Computed values

fluorite-type tin dioxide
functional: r2SCAN+rVV10
incompressibility: 245 GPa
experiment: SnO2 (cassiterite, P42/mnm): bulk modulus = 200 GPa (isothermal)

OsNbLi2O6 (R3, #146)
functional: SevenNet-0 (machine-learned potential)
incompressibility: 115 GPa

Cr (Im-3m)
functional: GGA-PBE
incompressibility: 260 GPa
experiment: bulk modulus = 160.2 GPa

Hg3SeTe2 (P3m1, #156)
functional: MACE-MPA-0 (machine-learned potential)
incompressibility: 38 GPa